r²SCAN+rVV10 run on YMn2O4 (space group I41/a) (remark: not the ground state; doubtful: it includes the strain energy of another functional's geometry) finished: relative energy E_rel (reference: C2/c structure) = -97.62 meV per atom